1. antiparallel bilayer of Bi2Se3 on InSe with its upper layer shifted 7/12 of the cell's long diagonal from AbbA AcBaC stacking, sites lettered from the bottom, anions in capitals, strained to a common lattice, AbbA BaCbA is at 1/3: r²SCAN+rVV10 (remark: not checked against measurements) energy relative to AbbA BaCbA stacking 7.36 meV per unit cell, interlayer spacing between the facing atomic planes 3.064 Å, electrostatic potential step (vacuum above minus below) -3.7 mV